First-principles data

| Crystal | Symmetry | Functional | Result | measured |
|---|---|---|---|---|
| F6 Ir1 Mg1 | R-3 | derived from the RPA on formation and cohesion (on r2SCAN's orbitals) | E_form(RPA) normalised by the number of F atoms -3.08 eV | - |
| N2 V3(011) surface | Pmn2_1 | DFT (r2SCAN) | γ_surf 2.5 J/m² | - |
| O2 Pb1 Zr2 | I4/mmm | hybrid DFT (HSE06) | cell volume per atom 16 Å^3/atom | - |
| SrIr4B4 | P42/n | linear response in r2SCAN | electron-phonon coupling constant λ (r2SCAN) 0.63 | - |
| Mg3 Ni1 | P4_2/mnm | DFT (r2SCAN) | bulk modulus K 55 GPa | - |
| Fe1 Ir1 O4 | I4_1md | DFT (r2SCAN) | ρ 8.38 g/cm^3; decomposition energy ΔE_d (compound minus competing phases) 13 meV atom⁻¹; cohesive energy (E_coh) 5.04 eV/atom | - |
| Bi1 Cu3 Ni4 O12 | Im-3 | DFT (r2SCAN) | maximum on-site magnetic moment 0.92 μB; saturation magnetic polarisation J_s 0.25 T; abs(P(E_F)) 100 %; ferromagnetic stabilization energy relative to the lowest competing magnetic order 19 meV per magnetic atom | - |
| Ag3PS4 | I-42m | DFT (r2SCAN) | formation energy from the elements -0.3 eV/atom | - |
| B2 La1 Pt8 Sr1 | P6/mmm | DFT (r2SCAN) | theoretical band-gap energy 0.0 eV | - |
| O6 Ru1 Sc1 Sr2 | C2/m | hybrid DFT (HSE06) | total magnetic moment per atom 0.0 μB per atom | - |
| Bi2 Ca1 Mg2 | P-3m1 | r2SCAN+rVV10 | formation energy from the elements -0.7 eV/atom | - |
| In1 Rb1 Te2 | R-3m | r2SCAN+rVV10 | total magnetic moment per atom 0.0 μB per atom | - |
| Mn1 O4 Sc2 | Fd-3m | hybrid DFT (HSE06) | Young's modulus calculated with HSE06 187 GPa; HSE06 shear modulus G 72 GPa; B_0 157.7 GPa | - |
| CuAs2O6 | C2/m | DFT (r2SCAN) | r²SCAN bandgap before the G₀W₀ correction 0.82 eV | - |
| Cd2MnTe3 | I-4m2 | hybrid DFT (HSE06) | theoretical smallest valence-to-conduction band separation at the same k-point 2.09 eV | - |
| B1 P1 Si2 | Pmm2 | DFT (r2SCAN) | total magnetic moment per atom 0.0 μB per atom | - |
| YSc(BO3)2 | R-3 | DFT (r2SCAN) | formation energy from the elements -3.3 eV/atom | - |
| Pb8 Te1 | I4/mmm | DFT (r2SCAN) | ρ 10.56 g/cm^3; decomposition energy ΔE_d (compound minus competing phases) 105 meV atom⁻¹; cohesive energy (E_coh) 2.76 eV/atom; total density of states (TDOS) at E_F 0.53 per eV per atom | - |
| Hg1 Nb2 O6 | C2/m | DFT (r2SCAN) | cell volume per atom 14 Å^3/atom | - |
| B1 KBr | - | r2SCAN+rVV10 | ρ 2.83 g/cm^3; cohesive energy (E_coh) 3.18 eV/atom | density 2.74 g/cm³ (cubic, single crystal, 298 K), cohesive energy 142 kcal/mol (six-coordinate structure) |
| Cu2HgSiSe2S2 | C2 | r2SCAN+rVV10 | total magnetic moment per atom 0.0 μB per atom | - |
| Fe2 Ga3 Mn4(01-12) surface | P-3m1 | DFT (r2SCAN) | γ_surf 1.5 J/m² | - |
| F4 Mn1 Rb1 | P2_1/c | r2SCAN+U | theoretical band-gap energy 2.1 eV | - |
| Br3 O1 P1 | Pnma | HSE06+D3 | formation energy from the elements -0.8 eV/atom | formation enthalpy -458.6 kJ/mol (298.15 K) |